First-principles data

compound  space group  theory  bulk elastic modulus [GPa]
hexagonal SrSn3O4  P-62c, No. 190  r2SCAN  44
triclinic FePt8  P-1, No. 2  r2SCAN  257
orthorhombic K2SnTe3  Cmce, No. 64  r2SCAN+rVV10  19
PbPr2O2  I4/mmm  r2SCAN  57
tetragonal Y4TaN5  I4, No. 79  r2SCAN  167
cubic HgCd3Te4  P-43m, No. 215  r2SCAN  40
orthorhombic TaCoB2  Pnma, No. 62  r2SCAN  314
ZrAs2  Pnma  r2SCAN  117